First-principles data

* tantalum trialuminide [I4/mmm], D0₂₂, (001)[110] shear, other stress components relaxed: DFT-r2SCAN (remark: not checked against measurements; approximate; only a few wavevectors were tested) ideal strength (true stress, limited by phonon instability) 17.4 GPa, engineering shear strain γ at first instability 20.0 %
* GeTe [R3m], polar rhombohedral structure, in compression along [10-10], other stresses relaxed: DFT-r2SCAN (remark: not checked against measurements; approximate; only a few wavevectors were tested) ideal strength (true stress, limited by phonon instability) 4.70 GPa, compressive strain (L<sub>0</sub> − L)/L<sub>0</sub> at the first loss of stability 8.5 %
* CaO [Fm-3m], in tension along [100], other stresses relaxed: DFT-r2SCAN (remark: not checked against measurements; approximate; only a few wavevectors were tested) ideal strength (true stress, limited by phonon instability) 10.5 GPa, critical engineering tensile strain ε<sub>c</sub> for the first lattice instability 8.6 %
* ruthenium monosilicide [Pm-3m], relaxed shear on the (110) plane in the [001] direction at a fixed hydrostatic pressure of −2 GPa, stress and strain measured from equilibrium at that pressure: DFT-r2SCAN (remark: not checked against measurements; approximate; only a few wavevectors were tested) ideal strength (true stress, limited by phonon instability) 10.2 GPa, engineering shear strain γ at first instability 11.5 %